Calculated properties

| compound | case | method | remark | ⁷¹Ga quadrupole coupling constant (C_Q) [MHz] |
|---|---|---|---|---|
| amorphous InGaZnO4 (cooled at 270 K/ps) | Ga atom (bonded to 5 O; 2.45 Å from the defect) at interstitial H (charge -1; as a hydroxyl; nearest metals Zn at 2.4 Å, Ga at 2.4 Å, Ga at 2.5 Å, In at 2.7 Å and Zn at 2.7 Å) | LAK on r2SCAN geometries | such values missed their lab check; a learned potential made the glass; the structure isn't a minimum in HSE06; it may ionize in a larger cell; metals trap two of the electrons, and in HSE06 such forms are almost never as stable as charge +1 | 2.9 |